DFT results

| crystal | symmetry | functional | remark | E_f [eV/atom] | expt. |
|---|---|---|---|---|---|
| TaTi2InB | P4/mmm | HSE | - | -0.4 | - |
| tetragonal scandium titanium aluminum oxide (Sc₂TiAlO) | P4/mmm | r²SCAN+D3(BJ) | doubtful: it includes the strain energy of another functional's geometry | -1.5 | - |
| tetragonal AGS | - | r²SCAN+D3(BJ) | doubtful: it includes the strain energy of another functional's geometry | -0.7 | formation enthalpy -302.8 kJ/mol (298 K, EMF) |
| Ga2Al2AsN3 | P3m1 | GGA-PBEsol | - | -0.7 | - |